Calculated properties

At the LDA level, the WSiGe (010) surface in #59 (8.1 Å slab) shows a work function of 4.70 eV.
At the GGA-PBE level, the (100) surface of PtNiGeSi in Pmn21 (10.7 Å film) shows a work function of 4.75 eV.
As measured, the (001) surface of Ni (Fm-3m) has a work function of 5.22 eV ((001) face). At the GGA-PBEsol level, the fcc nickel (001) surface (7.0 Å slab) shows a work function of 4.82 eV.
According to optB88-vdW, the NbSiC2 (11-20) surface in #160 (4.8 Å slab) has a work function of 4.58 eV.
According to SCAN, the Ta2Mo (001) surface in #69 (13.6 Å slab) has a work function of 4.74 eV.
At the LDA level, the Ti9Se2 (010) surface in #55 (23.0 Å slab) shows a work function of 3.64 eV.
At the r²SCAN+rVV10 level, the Zr2N (001) surface in #136 (4.9 Å slab) shows a work function of 3.45 eV.
In the lab, Zr (α, P63/mmc) shows a work function of 4.05 eV. At the LDA level, the α-zirconium (0001) surface (10.2 Å slab) shows a work function of 4.64 eV.
According to GGA-PBEsol, the CeRuPO (100) surface in #129 (7.9 Å slab) has a work function of 3.82 eV.
According to r²SCAN, the Hf2TiC3 (110) surface in #139 (9.0 Å slab) has a work function of 4.09 eV.
At the GGA-PBEsol level, the RuRh (11-20) surface in #187 (5.4 Å slab) shows a work function of 4.68 eV.
At the GGA-PBEsol level, the MoSiC2 (11-20) surface in #160 (7.8 Å slab) shows a work function of 4.53 eV.
According to r²SCAN+D3(BJ), the (110) surface of SrCd in Pm-3m (16.9 Å film) has a work function of 2.88 eV.
At the GGA-PBE level, the Ni2In3 (10-10) surface in #164 (3.8 Å slab) shows a work function of 4.21 eV.
According to GGA-PBE, the rock-salt scandium antimonide (001) surface in #225 (11.8 Å slab) has a work function of 4.31 eV.
At the r²SCAN level, the ZrTiSi2 (010) surface in #31 (13.5 Å slab) shows a work function of 2.52 eV.
At the r²SCAN level, the WCr2Si6 (001) surface in #21 (12.8 Å slab) (remark: doubtful) shows a work function of 4.19 eV.
When Ti2O3 (R-3c) is measured, the work function is 3.9 eV (single crystal, (10-12) face, UHV cleaved). At the r²SCAN level, the titanium(III) oxide (0001) surface in #167 (11.5 Å slab) shows a work function of 3.37 eV.
According to rSCAN, a sheet of 2H-niobium disulfide (4L) has a work function of 6.29 eV.
According to optB88-vdW, a (001) film of LiTiO2 (~8 Å thick) has a work function of 2.66 eV.
Measurements on the (110) surface of Pt (Fm-3m) find a work function of 5.84 eV (single crystal, (110) face, field emission). At the GGA-PBE level, the fcc platinum (110) surface (12.6 Å slab) shows a work function of 5.34 eV.
When the (0001) surface of Fe2O3 (R-3c) is measured, the work function is 5.4 eV (α, single crystal, (0001) face, polished and annealed). At the GGA-PBEsol level, the ferric oxide (0001) surface in #167 (8.9 Å slab) shows a work function of 3.80 eV.
According to r²SCAN, the Sr2CuO4 (001) surface in #139 (18.3 Å slab) (remark: doubtful) has a work function of 3.82 eV.
According to GGA-PBE, the (001) surface of ReSTe in F-43m (5.1 Å film) has a work function of 4.76 eV.